Q: What does MACE-MPA-0 (machine-learned potential) give for InGaAl2O6 (Cm, monoclinic) (remark: doubtful: the cell and its end members may not have kept one structure)?
A: The mixing energy relative to GaAlO3 and InAlO3 in the Cm structure is -30.83 meV/atom.